First-principles data

| compound | space group | system | functional | result |
|---|---|---|---|---|
| Ag₄SiO₄ | P4₂/n | Sb_{Si}, site fraction 1/4 | HSE06 | computed energy separation between the highest filled and lowest empty states 0.000 eV |
| ZrPd₂Sb | P6₃/mmc | Sb_{Pd}⁰, 32-site supercell | r2SCAN | mean density of states in a window of roughly ±0.4 eV centred on EF 0.415 states/eV per atom |
| wolframite-type MgMoO4 | P2/c | (010) surface, 5.7 Å film | r2SCAN+D3(BJ)-ATM | E_vac − E_VBM 7.35 eV |
| Ag3SbS2Se2 | C2 | Br substituting for S, 1 in 8 | HSE06 | computed largest energy gap near the Fermi level 0.746 eV; computed energy separation between the highest filled and lowest empty states 0.000 eV |
| Ru₃Co₅Si₈ | R3 | - | r2SCAN | mean density of states in a window of roughly ±0.4 eV centred on EF 0.287 states/eV per atom; spin polarization around the Fermi energy -27.18 %; largest on-site spin moment 0.934 μB |
| Ta₄Mo | - | (001) thin film, ~8 Å slab cut parallel to {100} of the cubic parent structure, with V occupying the outermost Ta sites | rVV10 | vacuum work function 3.88 eV |
| FePt4Ni4 | I4/mmm | - | EAM (force field) | K0 201 GPa |
| CrRuFeGe | R3m | neutral Ge vacancy, 32-atom cell, from the pure elements | MACE-MPA-0+D3(BJ) (machine-learned potential) | defect formation energy 2.61 eV |
| Ca₃Cu₃Zn₈ | C2/m | V_{Zn}⁰ (5-fold site), 28-site supercell | optB88-vdW | mean density of states in a window of roughly ±0.4 eV centred on EF 0.436 states/eV per atom |
| (110) Zr₅Fe₄Co surface | P4/mmm | film 8.9 angstroms in thickness | HSE06 | net magnetization 0.55 Bohr magnetons per atom |
| Cd4ZnSe5 | R3m | (11-20) surface, 6.3 Å film | r2SCAN | γ_surf 0.38 J m-2 |
| CdAs₂ | I4₁22 | Ag_{As}, site fraction 1/16 | r2SCAN+D3(BJ) | substitution energy E_sub 1.92 eV |